{"compound": "Ga1 In1 O6 Sc2", "space_group": "#164", "system": "-1% uniaxial strain along [0001]", "method": "DFT-PBEsol", "elastic strain energy [meV per atom]": 0.958, "uniaxial stress σ (positive in tension) [GPa]": -2.352}
{"compound": "gold", "space_group": "#225", "system": "+3% uniaxial strain along [110]", "method": "DFT (r2SCAN)", "remark": "doubtful", "elastic strain energy [meV per atom]": 3.302}
{"compound": "Be1 Se2 Zn1", "space_group": "#115", "system": "-1% uniaxial strain along [001]", "method": "SOGGA", "elastic strain energy [meV per atom]": 0.445, "uniaxial stress σ (positive in tension) [GPa]": -0.684}
{"compound": "In2 N4 Sc1 Y1", "space_group": "#123", "system": "+1.2% biaxial strain in the (001) plane", "method": "rSCAN", "elastic strain energy [meV per atom]": 3.737, "mean in-plane normal stress in the tension-positive convention [GPa]": 3.882}
{"compound": "lanthanum yttrium oxide", "space_group": "#156", "system": "-2.25% biaxial strain in the (0001) plane, other dimensions held", "method": "DFT-PBEsol", "elastic strain energy [meV per atom]": 18.83, "mean in-plane normal stress in the tension-positive convention [GPa]": -9.309}
{"compound": "Al2 In1 N5 Sc2", "space_group": "#12", "system": "-1% biaxial strain in the (001) plane", "method": "DFT (r2SCAN)", "elastic strain energy [meV per atom]": 2.873, "mean in-plane normal stress in the tension-positive convention [GPa]": -4.520}
{"compound": "Ge1 Si3 Sn4", "space_group": "#160", "system": "+4.5% shear strain between [1-100] and [0001]", "method": "DFT (r2SCAN)", "elastic strain energy [meV per atom]": 5.090, "shearing stress [GPa]": 1.352}
{"compound": "LiScC", "space_group": "F-43m", "system": "+1% uniaxial strain along [111]", "method": "DFT (r2SCAN)", "elastic strain energy [meV per atom]": 0.429, "uniaxial stress σ (positive in tension) [GPa]": 1.226}
{"compound": "2H-MoTe2", "space_group": "P63/mmc", "system": "+2% biaxial strain in the (0001) plane, other dimensions held", "method": "r²SCAN+rVV10", "elastic strain energy [meV per atom]": 9.485, "mean in-plane normal stress in the tension-positive convention [GPa]": 2.974}
{"compound": "Al3 In1 N4", "space_group": "#38", "system": "+1.5% biaxial strain in the (001) plane", "method": "DFT-PBEsol", "elastic strain energy [meV per atom]": 3.493, "mean in-plane normal stress in the tension-positive convention [GPa]": 3.219}
{"compound": "Mg2AgGaTe4", "space_group": "I-42m", "system": "+3% uniaxial strain along [001]", "method": "DFT (LDA)", "elastic strain energy [meV per atom]": 2.378, "uniaxial stress σ (positive in tension) [GPa]": 0.875}
{"compound": "Cd1 Mg4 O6 Zn1", "space_group": "#164", "system": "-2.4% uniaxial strain along [0001]", "method": "DFT (r2SCAN)", "elastic strain energy [meV per atom]": 5.500, "uniaxial stress σ (positive in tension) [GPa]": -7.097}
{"compound": "F3 Mo1 Na3 O3", "space_group": "#146", "system": "-4.5% biaxial strain in the (0001) plane", "method": "PET-OMat-S (machine-learned potential)", "elastic strain energy [meV per atom]": 16.71, "mean in-plane normal stress in the tension-positive convention [GPa]": -4.899}
{"compound": "barium zincate", "space_group": "#152", "system": "-2% uniaxial strain along [1-100]", "method": "r²SCAN+rVV10", "elastic strain energy [meV per atom]": 1.889, "uniaxial stress σ (positive in tension) [GPa]": -1.813}
{"compound": "stannite-type Cu₂HgSnS₄", "system": "+2% uniaxial strain along [110], other dimensions held", "method": "vdW-DF", "elastic strain energy [meV per atom]": 2.458, "uniaxial stress σ (positive in tension) [GPa]": 1.624}
{"compound": "Cd1 S1 Se1 Zn1", "space_group": "#8", "system": "-0.5% biaxial strain in the (001) plane", "method": "Stillinger-Weber (force field)", "elastic strain energy [meV per atom]": 0.456, "mean in-plane normal stress in the tension-positive convention [GPa]": -0.605}
{"compound": "Ba4 Se1 Te3", "space_group": "#47", "system": "-2.4% biaxial strain in the (001) plane", "method": "SevenNet-l3i5 (machine-learned potential)", "elastic strain energy [meV per atom]": 6.449, "mean in-plane normal stress in the tension-positive convention [GPa]": -1.075}
{"compound": "ScAl2N3", "space_group": "P-6m2", "system": "+0.75% uniaxial strain along [1-100]", "method": "DFT (r2SCAN)", "elastic strain energy [meV per atom]": 0.312, "uniaxial stress σ (positive in tension) [GPa]": 1.309}
{"compound": "tetragonal zircon BVO", "space_group": "#141", "system": "+1.6% biaxial strain in the (001) plane, other dimensions held", "method": "DFT-PBEsol", "elastic strain energy [meV per atom]": 5.124, "mean in-plane normal stress in the tension-positive convention [GPa]": 3.411}
{"compound": "Au1 Ta4", "space_group": "#87", "system": "+1% biaxial strain in the (110) plane", "method": "PET-OMAD-S (machine-learned potential)", "elastic strain energy [meV per atom]": 2.418, "mean in-plane normal stress in the tension-positive convention [GPa]": 2.189}
{"compound": "Al6 As2 P1 Sb3", "space_group": "#156", "system": "+0.75% biaxial strain in the (0001) plane", "method": "SCAN+rVV10", "elastic strain energy [meV per atom]": 1.260, "mean in-plane normal stress in the tension-positive convention [GPa]": 1.080}
{"compound": "Cd1 Cu1 Ga1 S3", "space_group": "#8", "system": "-3% biaxial strain in the (001) plane", "method": "DFT-PBEsol", "elastic strain energy [meV per atom]": 11.40, "mean in-plane normal stress in the tension-positive convention [GPa]": -3.026}
{"compound": "K3Sc3Se2STe3", "space_group": "Cm", "system": "+1.6% uniaxial strain along [100], other dimensions held", "method": "r²SCAN+SOC", "elastic strain energy [meV per atom]": 1.719, "uniaxial stress σ (positive in tension) [GPa]": 1.184}
{"compound": "Mo3 O12 W1", "space_group": "#8", "system": "+1.2% biaxial strain in the (001) plane", "method": "PET-MAD-S 1.6 (machine-learned potential)", "elastic strain energy [meV per atom]": 1.746, "mean in-plane normal stress in the tension-positive convention [GPa]": 1.532}
{"compound": "h-BN", "space_group": "P63/mmc", "system": "-2.4% biaxial strain in the (0001) plane", "method": "DFT (LDA)", "elastic strain energy [meV per atom]": 39.60, "mean in-plane normal stress in the tension-positive convention [GPa]": -31.29}
{"compound": "Ge1 P4 Sn1 Zn2", "space_group": "#82", "system": "+2.4% shear strain between [100] and [001]", "method": "PET-OMat-S+D3(BJ) (machine-learned potential)", "elastic strain energy [meV per atom]": 2.337, "shearing stress [GPa]": 1.461}
{"compound": "Al2 In2 N3 P1", "space_group": "#8", "system": "+1.5% uniaxial strain along [001], other dimensions held", "method": "DFT (LDA)", "elastic strain energy [meV per atom]": 2.238, "uniaxial stress σ (positive in tension) [GPa]": 3.218}
{"compound": "W3MoSe8", "space_group": "P-6m2", "system": "+2.4% biaxial strain in the (0001) plane", "method": "r²SCAN+rVV10", "elastic strain energy [meV per atom]": 16.82, "mean in-plane normal stress in the tension-positive convention [GPa]": 5.241}
{"compound": "beta-mercury sulfide", "system": "+2% biaxial strain in the (001) plane", "method": "PET-OMAD-S+D3(BJ) (machine-learned potential)", "elastic strain energy [meV per atom]": 1.629, "mean in-plane normal stress in the tension-positive convention [GPa]": 0.523}
{"compound": "As1 Cd2 Sb3 Sn2", "space_group": "#5", "system": "+1.5% uniaxial strain along [100]", "method": "B3LYP+SOC", "elastic strain energy [meV per atom]": 1.231, "uniaxial stress σ (positive in tension) [GPa]": 0.780}
{"compound": "LiCuHfBr6", "space_group": "R3", "system": "+2.25% shear strain between [1-100] and [0001]", "method": "rVV10", "elastic strain energy [meV per atom]": 0.240, "shearing stress [GPa]": 0.126}
{"compound": "Bi2 Na1 O6 Ta1", "space_group": "#146", "system": "+1.5% biaxial strain in the (10-10) plane", "method": "DFT-PBEsol", "elastic strain energy [meV per atom]": 1.625, "mean in-plane normal stress in the tension-positive convention [GPa]": 1.192}